We ran PET-OMat-S (machine-learned potential) on RhCo intermetallic (space group P-6m2) and found that its elastic constant C44 is 90.45 GPa.
We ran DFT (PBE) on WC-type zirconium monosulfide (remark: doubtful: differences from other cells or methods may come from unequal k-meshes, smearings or other settings) and found that its elastic constant C44 is 129.4 GPa.
When CdTl4As4Se (space group R3m) is calculated with MACE-MPA-0+D3(BJ) (machine-learned potential), the elastic constant C44 is 8.16 GPa and the highest zone-center phonon frequency of the computed cell is 201.5 cm⁻¹.
We ran SevenNet-l3i5 (machine-learned potential) on the platinum bismuth antimonide PtBiSb (space group R3) and found that its elastic constant C44 is 17.22 GPa and its Poisson's ratio from the Hill-averaged bulk and shear moduli is 0.412.
We ran PET-OMat-S (machine-learned potential) on Zr6CN5 (space group P-3m1) and found that its elastic constant C44 is 153.8 GPa and its Poisson's ratio from the Hill-averaged bulk and shear moduli is 0.257.
When the tantalum vanadium nitride Ta2VN3 (space group P3) is calculated with PET-OMAD-S (machine-learned potential), the elastic constant C44 is 192.5 GPa.
When InGaSbP (space group R3m) is calculated with SevenNet-l3i5 (machine-learned potential), the elastic constant C44 is 22.02 GPa, the Poisson's ratio from the Hill-averaged bulk and shear moduli is 0.263, the polycrystalline P-wave velocity is 3.939 km s⁻¹, the isotropic aggregate VS is 2.235 km s⁻¹ and the Debye temperature from elastic wave velocities is 243.4 K.
When Hf2RuNi intermetallic (space group Fm-3m) is calculated with SevenNet-l3i5 (machine-learned potential), the elastic constant C44 is 32.03 GPa, the Poisson's ratio from the Hill-averaged bulk and shear moduli is 0.423, the polycrystalline P-wave velocity is 4.119 km s⁻¹, the isotropic aggregate VS is 1.502 km s⁻¹ and the Debye temperature from elastic wave velocities is 198.5 K.
We ran SevenNet-0 (machine-learned potential) on the scandium bismuth iron oxide ScBi2FeO6 (space group R3) (remark: not the ground state) and found that its elastic constant C44 is 37.84 GPa and its Poisson's ratio from the Hill-averaged bulk and shear moduli is 0.285.
We ran PET-OMat-S+D3(BJ) (machine-learned potential) on InGa3TeSe3 (space group P3m1) and found that its elastic constant C44 is 8.24 GPa and its Poisson's ratio from the Hill-averaged bulk and shear moduli is 0.275.
We ran SevenNet-l3i5 (machine-learned potential) on Cu12AlZnBi2 (space group P-6m2) and found that its elastic constant C44 is 30.60 GPa, its highest zone-center phonon frequency of the computed cell is 278.7 cm⁻¹ and its energy of mixing ΔE_mix (reference states: Cu6AlBi and Cu6ZnBi, both in space group P-6m2) is 0.188 meV/atom.
When GaAlAsBi (space group R3m) is calculated with PET-OMat-S (machine-learned potential), the elastic constant C44 is 24.40 GPa.